ordered Ni3Sn0.25Si0.75 (P4/mmm) | PBEsol | formation enthalpy: -0.44 eV/atom